First-principles data

Calculations on an O atom (bonded to 2 Ga and 1 Zn; 3.04 Å from the defect) at interstitial H (charge -1; as H on metal; nearest metals Zn at 1.7 Å, Zn at 1.7 Å, In at 2.6 Å, Ga at 3.3 Å and Zn at 3.3 Å) in amorphous InGaZnO4 with r2SCAN (remark: not checked against measurements; a learned potential made the glass; usually not the lowest form at this charge; without the cell's charged background, about 0.2 eV higher per unit of positive charge; with the core hole its sign may differ) yield a ΔE_B(O 1s, initial state) with respect to the pristine-film O average of 0.13 eV and a defect-induced initial-state shift in the O 1s binding energy of the same atom of 0.04 eV. Calculations on the gas-phase ion-pair formation e⁻ + Ir(acac)(C2H4) → Ir(acac)⁻ + C2H4⁺ + e⁻ (acac: acetylacetonato) with PBE0-D3(BJ)//ωB97X-D3(BJ) (remark: not checked against measurements; a ground state's spin is unsure) yield a thermochemical threshold at 0 K of 12.14 eV. Calculations on CH3NCH adsorbed on the Al-terminated Al3Ti(110) surface with optB88-vdW//rev-vdW-DF2 (remark: the same calculation in rev-vdW-DF2 missed its lab check) yield a formation energy relative to CH4(g), NH3(g) and H2(g) of 1.95 eV. With scalar-relativistic PBE0, we obtain for an isolated pair of neutral Si and Y atoms (lowest electronic state found, relative to the separate atoms) (remark: not checked against measurements) an interatomic potential at 0.5 Å of 1100.9 eV, an interatomic potential at 0.6 Å of 617.6 eV, an interatomic potential at 0.7 Å of 376.7 eV, an interatomic potential at 0.8 Å of 246.7 eV, an interatomic potential at 0.9 Å of 167.2 eV and an interatomic potential at 1 Å of 112.7 eV.